Simulation summary

crystal, case, method, remark, result
gaseous Ga(O2CH)3, name: tris(formato)gallium, G0W0@ωB97X-D3(BJ)//ωB97X-D3(BJ), not checked against measurements, "negative of the energy of occupied level 8 relative to vacuum, counted from the highest, degenerate levels grouped 16.6 eV; negative of the energy of occupied level 9 relative to vacuum, counted from the highest, degenerate levels grouped 17.4 eV; negative of the energy of occupied level 10 relative to vacuum, counted from the highest, degenerate levels grouped 17.7 eV; negative of the energy of occupied level 11 relative to vacuum, counted from the highest, degenerate levels grouped 20.9 eV; negative of the energy of occupied level 12 relative to vacuum, counted from the highest, degenerate levels grouped 21.6 eV; negative of the energy of occupied level 13 relative to vacuum, counted from the highest, degenerate levels grouped 27.3 eV"
gaseous Sn(iPr)(NMe2), name: (dimethylamido)(isopropyl)tin, G0W0@ωB97X-D3(BJ)//ωB97X-D3(BJ), not checked against measurements, "negative of the energy of occupied level 8 relative to vacuum, counted from the highest, degenerate levels grouped 13.6 eV; negative of the energy of occupied level 9 relative to vacuum, counted from the highest, degenerate levels grouped 13.9 eV; negative of the energy of occupied level 10 relative to vacuum, counted from the highest, degenerate levels grouped 14.7 eV; negative of the energy of occupied level 11 relative to vacuum, counted from the highest, degenerate levels grouped 15.0 eV; negative of the energy of occupied level 12 relative to vacuum, counted from the highest, degenerate levels grouped 15.3 eV; negative of the energy of occupied level 13 relative to vacuum, counted from the highest, degenerate levels grouped 15.4 eV"
gaseous GaEtCl2, name: dichloro(ethyl)gallium, G0W0@ωB97X-D3(BJ)//ωB97X-D3(BJ), not checked against measurements, "negative of the energy of occupied level 8 relative to vacuum, counted from the highest, degenerate levels grouped 14.8 eV; negative of the energy of occupied level 9 relative to vacuum, counted from the highest, degenerate levels grouped 15.9 eV; negative of the energy of occupied level 10 relative to vacuum, counted from the highest, degenerate levels grouped 20.9 eV; negative of the energy of occupied level 11 relative to vacuum, counted from the highest, degenerate levels grouped 24.4 eV; negative of the energy of occupied level 12 relative to vacuum, counted from the highest, degenerate levels grouped 24.6 eV; negative of the energy of occupied level 13 relative to vacuum, counted from the highest, degenerate levels grouped 25.0 eV"
gaseous GaH2(OSiMe3), name: dihydrido(trimethylsiloxo)gallium, G0W0@ωB97X-D3(BJ)//ωB97X-D3(BJ), not checked against measurements, "negative of the energy of occupied level 8 relative to vacuum, counted from the highest, degenerate levels grouped 15.0 eV; negative of the energy of occupied level 9 relative to vacuum, counted from the highest, degenerate levels grouped 16.8 eV; negative of the energy of occupied level 10 relative to vacuum, counted from the highest, degenerate levels grouped 22.0 eV; negative of the energy of occupied level 11 relative to vacuum, counted from the highest, degenerate levels grouped 22.8 eV; negative of the energy of occupied level 12 relative to vacuum, counted from the highest, degenerate levels grouped 26.4 eV; negative of the energy of occupied level 13 relative to vacuum, counted from the highest, degenerate levels grouped 26.8 eV"
gaseous ZnCpMe, name: (cyclopentadienyl)(methyl)zinc, G0W0@ωB97X-D3(BJ)//ωB97X-D3(BJ), not checked against measurements, "negative of the energy of occupied level 8 relative to vacuum, counted from the highest, degenerate levels grouped 18.0 eV; negative of the energy of occupied level 9 relative to vacuum, counted from the highest, degenerate levels grouped 21.5 eV; negative of the energy of occupied level 10 relative to vacuum, counted from the highest, degenerate levels grouped 22.5 eV; negative of the energy of occupied level 11 relative to vacuum, counted from the highest, degenerate levels grouped 27.0 eV"